Calculated properties

## ordered GaAs<sub>0.2</sub>Sb<sub>0.8</sub> (space group I-4, #82), +0.75% biaxial strain in the (110) plane
MACE-MPA-0 (machine-learned potential) results
energy relative to the unstrained cell: 0.838 meV/atom
mean in-plane stress, positive in tension: 0.623 GPa

## As1 Cs2 P1 Sr2 (space group P4mm, #99), -2.25% biaxial strain in the (001) plane, other dimensions held
PBE0 results
calculated smallest direct gap: 2.706 eV

## Ga2 Hf3 Ni4 Sb2 Zr1 (space group C2, #5)
PBEsol results
calculated smallest direct gap: 0.476 eV

## Pb4 S1 Se2 Te1 (space group Imma, #74), Imma order with 62% unlike pairs
PET-OMAD-S (machine-learned potential) results
formation energy: -0.5 eV per atom

## Co-Ni compound CoNi<sub>3</sub> (space group I4/mmm, #139)
PBEsol results
formation energy: 0.0 eV per atom

## Pu-Ga compound PuGa<sub>3</sub> (space group Pm-3m, #221)
r²SCAN results
volume: 19 Å³ per atom

## GeSe<sub>2</sub> (germanium(IV) selenide) (space group I-42d, #122)
rVV10 results
remark: doubtful: it relaxed to a cell whose proportions differ from the given one's by over 8%
electron effective mass: 0.49 electron masses

## Pb2CdSnTe4 (space group R3m), -1.5% uniaxial strain along [0001]
HSE12 results
calculated band gap: 0.7 eV